Calculated properties

Q: What does r2SCAN+rVV10 give for a tetragonal BeCd$_{3}$Te$_{4}$(110) slab (#121) (Te termination above 2 Cd, from the bulk band edges)?
A: The valence band maximum below the vacuum level is 5.5 eV.

Q: What does HSE06 give for a monoclinic SrBa$_{2}$TeO$_{6}$(001) slab (#12) (half a layer of Sr termination above O, from the bulk band edges)?
A: The valence band maximum below the vacuum level is 4.0 eV.

Q: What does HSE06 give for the (100) surface of LaGaTiO5 (C2/c) (ending in O over O and LaGaTiO, from the bulk band edges)?
A: The valence band maximum below the vacuum level is 7.3 eV.

Q: What does HSE06 give for a tetragonal HgAg$_{2}$GeS$_{4}$(001) slab (#121) (half a layer of Ag termination above 2 S, from the bulk band edges)?
A: The valence band maximum below the vacuum level is 5.7 eV.